DFT results

Compound, Symmetry, Method, Energy of mixing from In4AlAs5 and Ga4AlAs5 in the Cm structure [meV/atom]
In5Ga3Al2As10, Pm, PBE, 9.397